First-principles data

According to GGA-PBEsol, TaNbCu3Al3 (P4mm, No. 99) has a softest optical mode frequency at q = 0 (negative if unstable) of 113.1 cm⁻¹, a phonon resistivity ρph perpendicular to c at T = 300 K of 29.28 μΩ·cm, a phonon resistivity ρph parallel to c at T = 300 K of 65.38 μΩ·cm, an e-ph coupling constant of 0.370 and an electronic mean free path at T = 300 K of 4.486 nm.
According to GFN1-xTB (tight binding), Al4P3As (Pmm2, No. 25) has a softest optical mode frequency at q = 0 (negative if unstable) of 80.24 cm⁻¹.